According to GFN1-xTB (tight binding), ordered PbTe0.75Se0.25 [Pm-3m, #221] (remark: doubtful: the cell and its end members may not have kept one structure) has an energy of mixing from PbSe and PbTe in the Fm-3m structure of 26.61 meV/atom.